First-principles data

Task: estimate the LAK on r2SCAN geometries result for a Ga atom (bonded to 4 O; 3.77 Å from the defect) at an O vacancy holding one H (charge -1; as H on metal; the missing O was bonded to 2 Ga and 2 Zn; nearest metals Ga at 1.8 Å, Zn at 2.5 Å, Ga at 2.9 Å, In at 3.3 Å and Zn at 3.5 Å) in low-density amorphous structure of InGaZnO$_{4}$ at 5.24 grams per cubic centimetre (remark: such values missed their lab check; a learned potential made the glass; it may ionize in a larger cell; metals trap two of the electrons, and in HSE06 such forms are almost never as stable as charge +1; includes a lasting rearrangement of the glass).
Answer: quadrupole coupling C_Q of ⁷¹Ga -11.9 MHz